First-principles data

Ba4Nb2O9 (space group P63/m) / optB88-vdW / calculated band-gap energy 3.6 eV
2H-tungsten(IV) selenide, biaxially strained by +2% in the (0001) plane / r2SCAN+rVV10 / calculated band-gap energy 1.0 eV; vs measured: WSe2 (P63/mmc): band gap = 1.2 eV (n-type)
tin(IV) selenide (SnSe2), sheet / optB88-vdW / calculated band-gap energy 0.7 eV
Cs6CoZnCl10 (space group I-42m), -2.4% uniaxial strain along [110] / PBEsol (remark: doubtful) / calculated band-gap energy 1.0 eV